We ran r2SCAN+rVV10 on antipolar Pbca-Hf0.75Zr0.25O2 with 6.25% of the host cations replaced by titanium (stress-free, Hf23Zr7Ti2O64 SQS supercell, one configuration) (remark: not checked against measurements) and found that its relative energy with respect to the ferroelectric Pca2_1 phase is -16.3 meV per formula unit.

We ran harmonic transition-state theory on rev-vdW-DF2 on Al(Me-amd)Cl2(ads) → AlCl2(ads) + Me-amd(ads) on Al-terminated Ni2Al3(10-11) (Me-amd: N,N'-dimethylacetamidinate) (remark: this method missed its lab check on barriers; the barrier may be far too high, as the path may not begin at the reactant's lowest pose) and found that its 200 °C forward rate constant, log10(k/s⁻¹) is 8.1, its 300 °C forward rate constant, log10(k/s⁻¹) is 9.3, its 400 °C forward rate constant, log10(k/s⁻¹) is 10.1, its log10 kb (s⁻¹ per site, unit coverages) at 300 °C is 8.8 and its log10 of the reaction probability per incident gas molecule at 300 °C is 0.0.

When the reaction 6 AlH3(N(CH3)3)(g) + 1/3 Ru3(CO)12(g) → RuAl6(s) + 6 N(CH3)3(g) + 4 CO(g) + 9 H2(g) is calculated with optB88-vdW//rev-vdW-DF2 (remark: this method missed its lab check, putting depositions too far uphill), the E_elec(products) − E_elec(reactants) is 2.19 eV, the Gibbs reaction energy at 200 °C, all gases at 1 bar each is -6.00 eV, the Gibbs reaction energy at 300 °C, all gases at 1 bar each is -7.58 eV and the Gibbs reaction energy at 400 °C, all gases at 1 bar each is -9.16 eV.

We ran r2SCAN on polar orthorhombic (Pca21) Hf0.5Zr0.5O2 with Y on 6.25% of the cation sites and P on 6.25% of the cation sites (unstressed, one Hf14Zr14Y2P2O64 special quasi-random structure, single-domain, long axis labelled 1, positive 3 along the polarization relative to the fluorite parent phase) (remark: not checked against measurements) and found that its elastic stiffness constant C11 is 278 GPa, its elastic stiffness constant C22 is 316 GPa, its elastic stiffness constant C33 is 327 GPa, its elastic stiffness constant C23 is 128 GPa, its elastic stiffness constant C13 is 102 GPa and its elastic stiffness constant C12 is 109 GPa.

We ran HSE06 on an aluminum–nitrogen defect pair (Al_Ge–N_Ge) in diamond-cubic Ge (No. 227) (lowest-energy structure taken separately for each charge) and found that its defect relaxation volume in charge state -2 at EF = E_VBM is -18.6 Å³, its relaxation volume ΔV_rel of the -2 charge state, Fermi energy at the conduction band edge is -35.0 Å³, its (dE_f/dε_∥)_min over orientations, (001) biaxial strain, tension positive, q = -2, EF = E_VBM is 88 meV/%, its maximum dE_f/dε over defect orientations for biaxial tensile strain in the (001) plane, q = -2, EF at the VBM is 152 meV/%, its strain derivative of the defect formation energy for uniaxial stress along [110] (tensile strain positive), charge state -2, EF at the VBM, minimum over defect orientations is -28 meV/% and its formation energy change per unit tensile strain under [110] uniaxial stress, highest value over orientations, q = -2, EF at the valence band maximum is 123 meV/%.

We ran r2SCAN on HSE06 geometries on a silicon antisite on the carbon site neighboring vanadium on the silicon site in 4H-CSi (No. 186) (4H polytype, charge -1, spin 1, on the quasi-cubic site of C and the quasi-cubic site of Si, about C3v symmetry, nucleus: C with 4 Si at 1.87 to 1.89 Å, 3.99 Å from the atom with the most spin, mean of 6 alike) and found that its site spin magnetisation (Voronoi-cell integration) is 0.009 electrons.

We ran LAK on r2SCAN geometries on anatase-phase TiO2 (space group I41/amd) with 6.25% of the Ti atoms replaced by Sn (1.8×10²¹ cm⁻³) (periodically doped with neutral impurities, r2SCAN cell parameters from before doping, excluding SOC) (remark: the same calculation in HSE06 missed its lab check) and found that its theoretical ΔEg on doping (host-like band edges) is 0.081 eV.

When copper diffusion by exchange with a vacancy in cubic AlOs (No. 221) (substituting for Os, as a complex with a vacant Os site) is calculated with r2SCAN (remark: not checked against measurements), the solute–vacancy binding energy (positive = attractive) is 0.26 eV.

When a gallium–titanium defect pair (Ga_Zr–Ti_Zr) in monoclinic O2Zr (No. 14) (charge 0, spin 1/2, about C1 symmetry, nucleus: O with 3 Zr at 2.05 to 2.15 Å, 2.66 Å from the atom with the most spin) is calculated with r2SCAN on HSE06 geometries (remark: a lower, rearranged state exists; in a test radical the isotropic part was over 25% off the all-electron value), the ¹⁷O A_iso is -4.49 MHz and the ¹⁷O dipolar hyperfine coupling T (A∥ = a_iso + 2T) is -4.76 MHz.

When the reaction NiCp(NO)* → Ni(cyclo[CCHCHCHCH])(NO)* + H* on Si-terminated NiSi2(111) precovered with 7.8 H per nm² (1.15 nm² surface supercell) is calculated with r2SCAN+rVV10//rev-vdW-DF2 (remark: the same calculation in rev-vdW-DF2 missed its lab check on clean surfaces' barriers; the surface itself rearranges; the layer rearranges into a higher form than its reference, and a lower one may exist), the transition-state energy referenced to the vapour-phase reactant is 0.99 eV.

When Al(C2H5)3* → Al(C2H5)2* + C2H5* on the Al/Co-terminated CoAl(110) surface with 14.3 preadsorbed Al atoms/nm² (0.91 nm² surface supercell) is calculated with RPBE//rev-vdW-DF2 (remark: the saddle has no imaginary mode on a rigid slab; the top lies below the separated reactants or products), the transition-state energy referenced to the vapour-phase reactant is -0.57 eV.

When an O atom (bonded to 4 In and 1 Zn; 3.18 Å from the defect) at an O vacancy with one H 2.8 Å away (charge -1; as H on metal; the missing O was bonded to 3 In; the metals nearest to the vacant site are In at 1.4 Å, Zn at 2.0 Å, Zn at 2.4 Å, In at 2.5 Å and Zn at 3.2 Å) in amorphous In-Zn mixed oxide with a molar In-to-Zn ratio of 2:1 is calculated with HSE06 on r2SCAN geometries (remark: such values missed their lab check; a learned potential made the glass; the structure isn't a minimum in HSE06; it may ionize in a larger cell; metals trap two of the electrons, and in HSE06 such forms are almost never as stable as charge +1), the ¹⁷O C_Q is -1.69 MHz.

When acetic acid adsorbed on β-Si3N4(0001) with 6.0 Si-H and 6.0 NH per nm² (non-dissociative adsorption, θ = 0.67 nm⁻²) is calculated with RPBE-D3//r2SCAN+rVV10 (remark: not checked against measurements), the adsorption energy E_ads (negative = exothermic) is -0.53 eV.

When Hf0.5Zr0.5O2, tetragonal, S.G. P42/nmc, cation sites 3.12% Ge and 3.12% Ce (stress-free, Hf15Zr15GeCeO64 SQS supercell, one configuration) is calculated with r2SCAN+rVV10 (remark: not checked against measurements), the mean optical dielectric constant is 4.98.

We ran r2SCAN+rVV10 on initially clean W(110) after adsorption of 7.1 N atoms per nm² (surface unit cell of 0.85 nm²) and found that its pre-modification mean Bader charge of surface W that becomes bonded to 2 added N is -0.07 e, its final-state mean Bader charge of surface tungsten bonded to 2 added N is 0.78 e, its initial mean bond distance to back-bonded W neighbors, intact bonds, for surface W that takes up 2 added N is 2.717 Å and its avg. W-W back bond length, modified surface, intact bonds, surface W with 2 added N is 2.768 Å.

When a germanium–silicon defect pair (Ge_Al–Si_Al) in corundum (Al2O3) (lowest-energy structure taken separately for each charge) is calculated with HSE06 (remark: the pair may not be bound; its two charges lie on unlike sites or axes; not checked against measurements), the thermodynamic transition level ε(+2/0) relative to the valence band maximum at a hydrostatic volumetric strain of -1.5% is 5.258 eV, the thermodynamic transition level ε(+2/0) relative to the valence band maximum at a hydrostatic volumetric strain of +1.5% is 5.053 eV, the (+2/0) charge transition level above the VBM at -2% biaxial strain in the (001) plane is 5.355 eV, the (+2/0) charge transition level above the VBM at +2% biaxial strain in the (001) plane is 4.725 eV, the (+2/0) charge transition level above the VBM at -1% strain under uniaxial stress along [100], most favorable defect orientation is 5.190 eV and the (+2/0) charge transition level above the VBM at +1% strain under uniaxial stress along [100], most favorable defect orientation is 5.077 eV.

We ran r2SCAN with HSE06 band edges on Ca on Ti's site in anatase TiO2 (I41/amd) (remark: a further charge may be stable) and found that its most positive stable charge state is 0.00 e.

When the aqueous oxidation of the Si-Ge bond of SiH2-Ge on an edge of a ten-atom cage cut from silicon and capped with H, as on a (100) face, with Si elsewhere (a cluster model of SiGe) by HO2⁻ (stepwise oxidation mechanism, 3 additional explicit waters, etchant concentration 1 mol/L) is calculated with LC-ωPBE-D3(BJ)/SMD//B3LYP-D4 (remark: this method missed its lab check), the reactant-complex free energy at 25 °C, referenced to the free reactants is 16.1 kJ/mol, the free energy of the Si–O bond-forming transition state TS1 relative to the isolated reactants at 25 °C is 45.1 kJ/mol, the relative Gibbs energy of the intermediate adduct (25 °C, separated reactants taken as zero) is 28.0 kJ/mol, the Gibbs free energy of TS2 (Ge–O bond formation, Si–Ge and O–O bond cleavage) relative to the separated reactants at 25 °C is 82.4 kJ/mol and the relative Gibbs energy of the post-reaction complex (25 °C, separated reactants as zero) is -370.7 kJ/mol.

We ran r2SCAN on cubic AsB (No. 216) ([100] compression with full transverse and shear relaxation) and found that its transverse strain ε_[010] under an applied compressive strain of 12% is 3.4 %, its transverse strain ε_[010] under an applied compressive strain of 14% is 4.2 %, its transverse strain ε_[010] under an applied compressive strain of 16% is 5.1 %, its transverse strain ε_[010] under an applied compressive strain of 18% is 6.0 %, its transverse strain ε_[010] under an applied compressive strain of 20% is 7.0 % and its transverse strain ε_[010] under an applied compressive strain of 22% is 8.1 %.

When O-deficient site (V_O) with added S close to the a-ZrO2/a-Al2O3 interface (0.1 Å into the a-Al2O3 from interface 1) is calculated with TASK (remark: one site in one model; a metastable level in HSE06; includes a wider rearrangement of the stack; an unsure charge correction; the same calculation in HSE06 missed its lab check), the Et − Ev (+4/+3), a-ZrO2 is 1.64 eV.

When Re transport along the Σ9 (114)[1-10] symmetric tilt GB in bcc Mo is calculated with r2SCAN (remark: this method missed its lab check), the Em^[1-10] (Re interstitial/interstitialcy) is 1.05 eV and the Em^[22-1] (Re interstitial/interstitialcy) is 1.23 eV.

We ran HSE06 on r2SCAN geometries on an O atom (bonded to 2 In and 1 Ga at 1.87 to 2.21 Å) in amorphous In-Ga-Zn oxide (In:Ga:Zn = 3:1:1) (defect-free, quenched sample 6) (remark: such values missed their lab check; a learned potential made the glass) and found that its ¹⁷O C_Q is 3.72 MHz.

We ran HSE06 on an N vacancy plus H close to the interface between SiO2 and a polar face of Al0.25Ga0.75N (1.3 Å into Al0.25Ga0.75N from its metal-face (0001) plane, which forms interface 1 with SiO2) (remark: one site in one model; the passivant doesn't stay bonded at the defect; the defect moves or rebonds away from this site; its depth differs with its charge; this method missed its lab check) and found that its isotropic 69Ga hyperfine splitting constant of the atom bearing the most spin density, in the +3 charge state is 3944.5 MHz.

When a 6-atom Cu cluster on α-cristobalite SiO2(101) with 4.9 single silanols per nm² (lowest form found, unreacted with the surface) is calculated with rev-vdW-DF2 (remark: the same calculation in r2SCAN+rVV10 missed its lab check; the intact adatom is only metastable; a cluster changed between flat and heaped in this method; the flat form isn't level), the average adatom–adatom binding energy per atom of the cluster, isolated-adatom reference (positive = attractive) is 1.61 eV.